ferroelectric Pca2_1 Hf0.5Zr0.5O2(001) film sandwiched between W(110) electrodes under short-circuit conditions, film thickness 8 cation layers, ordered cations, bcc W constrained to the film's in-plane lattice, abrupt junctions, one domain, P vs. cubic fluorite, top interface fully Y-substituted in its last cation plane and deficient by 1/2 O per cation of that plane, P towards the substituted interface by TASK on r2SCAN+rVV10 geometries (remark: not checked against measurements) → change in conduction band offset at the top electrode relative to the stoichiometric interface -1.04 eV
Pt(001)/P4mm-PbTiO3(001)/Pt(001) junction in short circuit, 17 cation planes thick, ending in PbO, fcc Pt strained to fit the film, single domain, with Ba in place of all the outermost cations at its top interface, polarized toward the top interface by RPBE on r2SCAN+rVV10 geometries (remark: not checked against measurements; carriers spilled into the film in r2SCAN+rVV10, so barriers and fields reflect a pinned band edge, not the interface) → change in conduction band offset at the top electrode relative to the stoichiometric interface -0.87 eV